Simulation summary

Al3Sc (Pm-3m), randomly placed Mo atoms on Sc sites, 2.9 per 100 lattice sites, or 12% of the Sc sites by DFT-PBEsol → typical nearest-neighbor distance d(Mo–Mo) 5.24 Å, typical distance d(Mo–Sc) to the closest Sc atom 3.95 Å, typical distance d(Mo–Al) to the closest Al atom 2.74 Å, typical nearest-neighbor distance d(Sc–Sc) 4.03 Å, typical distance d(Sc–Al) to the closest Al atom 2.85 Å, typical nearest-neighbor distance d(Al–Al) 2.85 Å